* amorphous 3:2:1 indium-gallium-zinc oxide, O atom (bonded to 2 In and 1 Ga at 1.82 to 2.33 Å), defect-free, quenched sample 5: LAK on r2SCAN geometries (remark: such values missed their lab check; a learned potential made the glass) oxygen-17 quadrupolar coupling C_Q 5.09 MHz
* amorphous 2:3:1 indium-gallium-zinc oxide, O atom (bonded to 1 In, 1 Ga and 1 Zn at 1.81 to 2.06 Å), defect-free, quenched sample 7: r2SCAN with semicore states (remark: such values missed their lab check; a learned potential made the glass) oxygen-17 quadrupolar coupling C_Q 5.14 MHz
* Ga2O3 with an amorphous structure, O atom (bonded to 3 Ga; 2.94 Å from the defect) at an O vacancy holding two H (charge 0; as two H on metals; the missing O was bonded to 3 Ga; nearest metals Ga at 1.7 Å, Ga at 2.1 Å, Ga at 2.9 Å, Ga at 3.2 Å and Ga at 3.5 Å): HSE06 on r2SCAN geometries (remark: such values missed their lab check; a learned potential made the glass) oxygen-17 quadrupolar coupling C_Q 5.34 MHz
* amorphous In-Ga oxide (In:Ga = 1:5), O atom (bonded to 3 Ga at 1.85 to 1.87 Å), defect-free, quenched sample 5: LAK on r2SCAN geometries (remark: such values missed their lab check; a learned potential made the glass) oxygen-17 quadrupolar coupling C_Q 5.66 MHz
* amorphous 1:4:1 indium-gallium-zinc oxide, O atom (bonded to 1 In, 2 Ga and 1 Zn at 1.84 to 2.24 Å), defect-free, quenched sample 4: r2SCAN with semicore states (remark: such values missed their lab check; a learned potential made the glass) oxygen-17 quadrupolar coupling C_Q 3.05 MHz
* amorphous Ga-Zn mixed oxide with a molar Ga-to-Zn ratio of 1:5, O atom (bonded to 4 Zn; 2.46 Å from the defect) at an O vacancy holding one H (charge -1; as H on metal; the missing O was bonded to 1 Ga and 3 Zn; nearest metals Ga at 1.6 Å, Zn at 1.7 Å, Zn at 2.1 Å, Zn at 2.2 Å and Zn at 3.0 Å): r2SCAN meta-GGA (remark: such values missed their lab check; a learned potential made the glass; it may ionize in a larger cell; metals trap two of the electrons, and in HSE06 such forms are almost never as stable as charge +1) oxygen-17 quadrupolar coupling C_Q 2.36 MHz, quadrupolar asymmetry 0.87
* amorphous In-Zn mixed oxide with a molar In-to-Zn ratio of 5:1, O atom (bonded to 4 In; 2.70 Å from the defect) at an O vacancy (charge 0; the missing O was bonded to 2 In and 2 Zn; nearest metals In at 1.6 Å, Zn at 1.9 Å, In at 2.2 Å, Zn at 2.7 Å and In at 3.8 Å): r2SCAN meta-GGA (remark: such values missed their lab check; a learned potential made the glass; it may ionize in a larger cell) oxygen-17 quadrupolar coupling C_Q 2.10 MHz, quadrupolar asymmetry 0.65
* amorphous 10:1:1 indium-gallium-zinc oxide, O atom (bonded to 3 In; 2.90 Å from the defect) at an O vacancy holding one H (charge -1; as H on metal; the missing O was bonded to 4 In; nearest metals In at 2.0 Å, In at 2.4 Å, Zn at 2.6 Å, In at 2.8 Å and In at 2.8 Å): HSE06 on r2SCAN geometries (remark: such values missed their lab check; a learned potential made the glass; it may ionize in a larger cell; metals trap two of the electrons, and in HSE06 such forms are almost never as stable as charge +1; includes a lasting rearrangement of the glass) oxygen-17 quadrupolar coupling C_Q 5.13 MHz
* amorphous In-Ga-Zn oxide (In:Ga:Zn = 1:2:1), O atom (bonded to 1 In, 1 Ga and 1 Zn; 2.62 Å from the defect) at interstitial H (charge -1; as H on metal; nearest metals Ga at 1.6 Å, Zn at 2.6 Å, Ga at 2.8 Å, Zn at 2.9 Å and In at 3.0 Å): LAK on r2SCAN geometries (remark: such values missed their lab check; a learned potential made the glass; usually not the lowest form at this charge; includes a lasting rearrangement of the glass; the sign means little, as η is near 1) oxygen-17 quadrupolar coupling C_Q 4.97 MHz
* amorphous In-Ga mixed oxide with a molar In-to-Ga ratio of 2:1, O atom (bonded to 4 In at 2.11 to 2.25 Å), defect-free, quenched sample 5: LAK on r2SCAN geometries (remark: such values missed their lab check; a learned potential made the glass) oxygen-17 quadrupolar coupling C_Q -2.15 MHz
* amorphous In-Zn mixed oxide with a molar In-to-Zn ratio of 1:3, O atom (bonded to 4 Zn; 4.00 Å from the defect) at two interstitial H from a split H2 (charge 0; as one H on metal and a hydroxyl; the metals nearest to either H are Zn at 1.6 Å, Zn at 2.3 Å, Zn at 2.4 Å, Zn at 2.4 Å and Zn at 2.6 Å): HSE06 on r2SCAN geometries (remark: such values missed their lab check; a learned potential made the glass) oxygen-17 quadrupolar coupling C_Q -1.86 MHz
* amorphous Ga-Zn mixed oxide with a molar Ga-to-Zn ratio of 2:1, O atom (bonded to 3 Ga; 3.21 Å from the defect) at interstitial H (charge -1; as a hydroxyl; nearest metals Ga at 2.4 Å, Ga at 2.4 Å, Ga at 2.7 Å, Zn at 2.8 Å and Ga at 3.1 Å): LAK on r2SCAN geometries (remark: such values missed their lab check; a learned potential made the glass; metals trap two of the electrons; includes a lasting rearrangement of the glass) oxygen-17 quadrupolar coupling C_Q 5.33 MHz
* amorphous In-Ga mixed oxide with a molar In-to-Ga ratio of 1:2, O atom (bonded to 2 In and 2 Ga; to 2 In and 1 Ga without the defect; 2.70 Å from the defect) at interstitial H (charge -1; as a hydroxyl; nearest metals Ga at 2.4 Å, Ga at 2.6 Å, In at 2.7 Å, Ga at 2.9 Å and In at 2.9 Å): r2SCAN meta-GGA (remark: such values missed their lab check; a learned potential made the glass; metals trap two of the electrons, and in HSE06 such forms are almost never as stable as charge +1; includes a lasting rearrangement of the glass) oxygen-17 quadrupolar coupling C_Q -4.30 MHz, quadrupolar asymmetry 0.78
* amorphous Ga-Zn mixed oxide with a molar Ga-to-Zn ratio of 1:2, O atom (bonded to 2 Ga and 2 Zn; 3.53 Å from the defect) at an O vacancy holding one H (charge -1; as H on metal; the missing O was bonded to 1 Ga and 3 Zn; nearest metals Zn at 1.3 Å, Ga at 1.7 Å, Zn at 2.0 Å, Zn at 2.1 Å and Zn at 3.2 Å): LAK on r2SCAN geometries (remark: such values missed their lab check; a learned potential made the glass; it may ionize in a larger cell; metals trap two of the electrons, and in HSE06 such forms are almost never as stable as charge +1) oxygen-17 quadrupolar coupling C_Q 4.04 MHz
* amorphous 1:3:2 indium-gallium-zinc oxide, O atom (bonded to 1 In and 2 Ga at 1.83 to 2.14 Å), defect-free, quenched sample 8: r2SCAN with semicore states (remark: such values missed their lab check; a learned potential made the glass) oxygen-17 quadrupolar coupling C_Q 5.46 MHz
* amorphous In-Ga-Zn oxide (In:Ga:Zn = 2:1:3), O atom (bonded to 3 In and 1 Zn; 3.33 Å from the defect) at an O vacancy holding one H (charge +1; as H on metal; the missing O was bonded to 1 Ga and 2 Zn; nearest metals Ga at 1.8 Å, Zn at 1.9 Å, Zn at 2.1 Å, Zn at 2.9 Å and Ga at 3.3 Å): HSE06 on r2SCAN geometries (remark: such values missed their lab check; a learned potential made the glass) oxygen-17 quadrupolar coupling C_Q 3.63 MHz